PBEsol ΔSCF on r2SCAN+rVV10 geometries run on Ru(0001) with one hcp-bound O atom per four top-layer Ru atoms (2×2 periodicity), C atom (in C2H6ClSi; bonded to 3 H and Si; one of 2 alike) of reacted SiMe2Cl2 (split into C2H6ClSi (on O and Ru) and Cl (on Ru)), adsorbed at a surface density of 0.99 × 10¹⁴ per cm² (remark: its lab check passed, but had no case like this; other products may be lower; the hole is probably overscreened in this small cell) finished: C 1s core-level binding energy relative to EF (calibrated against one experimental peak) = 284.45 eV
RPBE ΔSCF on r2SCAN+rVV10 geometries run on bare CoSi2(111), ending in a Si-Co-Si trilayer, C atom (bonded to H and 2 C, and to Si of the surface) of intact adsorbed MgCp2, coverage 0.91 per nm² (remark: its lab check passed, but had no case like this; partly dissociated, with a bond stretched by over 18%) finished: C 1s core-level binding energy relative to EF (calibrated against one experimental peak) = 284.37 eV